Computed values

| formula | symmetry | system | theory | remark | result |
|---|---|---|---|---|---|
| ordered HfSe1.75Te0.25 | P3m1, no. 156 | ε_biax = -4.5% in the (0001) plane | TPSS | - | calculated VBM–CBM gap 0.00 eV |
| C2H8FN4O4P | Cc, no. 9 | uniaxial ε_[001] = -2.4%, ε_⊥ = 0 | rVV10 | doubtful | electron band mass 3.37 m0 |
| AgH5Mg2 | Cmcm, no. 63 | - | PET-MAD-S 1.6 (machine-learned potential) | - | average volume per atom 10.7 Å³/atom |
| InLiS | R-3m, no. 166 | - | PBEsol | - | formation energy from the elements -0.41 eV atom⁻¹ |